First-principles data

| Compound | Symmetry | Theory | Remark | Lowest optical phonon at the zone centre (negative if imaginary) [cm⁻¹] |
|---|---|---|---|---|
| ordered Cd0.6Zn0.4S0.4Te0.6 | Imm2 | PBEsol | - | 28.12 |
| Ti3NbFe2 | P4/mmm | MACE-MPA-0 (machine-learned potential) | - | 100.4 |
| La2PdNiCu | P2_1/m | PBEsol | - | 48.50 |
| TaPdZn2 | P4/mmm | SevenNet-0 (machine-learned potential) | doubtful: it relaxed to a cell whose proportions differ from the given one's by over 8% | 82.57 |
| Ta2W2Mo | R-3m | MACE-MPA-0 (machine-learned potential) | - | 148.5 |
| Sc4RhPt2Zn | R-3m | PBEsol | - | 62.56 |
| V3W3Mo2 | Immm | PBEsol | - | 100.1 |
| TaW3 | Immm | MACE-MPA-0 (machine-learned potential) | - | 147.1 |
| MgVI4 | P2/m | MACE-MPA-0+D3(BJ) (machine-learned potential) | - | 60.40 |
| TiMo8 | C2/m | PBEsol | - | 178.9 |
| In2GaP2Sb | Imm2 | PET-OMat-S (machine-learned potential) | - | 60.56 |
| Sc2SbSe | Pmmn | PET-MAD-S 1.6 (machine-learned potential) | - | 74.36 |